We ran MS2 on hexagonal Ge2Sb2Te5 (space group P-3m1) (+4.5% shear strain between [1-100] and [0001]) (remark: doubtful: the k-mesh, or the interpolation on it, may be too coarse) and found that its DOS within ~0.2 eV of E_F is 0.119 states/eV per atom.
When CSe2 (space group C2/c) is calculated with rVV10, the incompressibility is 9 GPa.
When CS2 (space group P42/mnm) (at 0.5 GPa) is calculated with HSE, the calculated direct band gap is 3.623 eV.
We ran PBEsol+D3(BJ) on ordered Cd0.125Hg0.375Mg0.5S0.25Se0.75 (space group Cm) (-1% uniaxial strain along [010]) and found that its directionally averaged hole effective mass (harmonic mean) is 0.233 m0.